DFT results

Calculations on Sn on Hf's site next to interstitial Cu in monoclinic HfO2 in P21/c (charge 0, spin 1/2, about C1 symmetry, nucleus: Cu with 3 O at 1.97 to 2.03 Å, 1 Sn at 2.45 Å and 2 Hf at 2.75 Å, part of the defect, 2.45 Å from the atom with the most spin) with DFT-HSE06 (remark: transition-metal guests' couplings missed their lab check; this charge is never the stable one; much of the isotropic part may be the PAW potential's error; the orbital term is left out, and may be large) yield a ⁶³Cu principal hyperfine coupling constant (smallest in magnitude) of 189 MHz, an intermediate-magnitude principal value of the ⁶³Cu hyperfine tensor of 228 MHz, a largest-magnitude principal value of the ⁶³Cu hyperfine tensor of 307 MHz and a core-shell contribution to the ⁶³Cu isotropic HFCC of -9.75 MHz.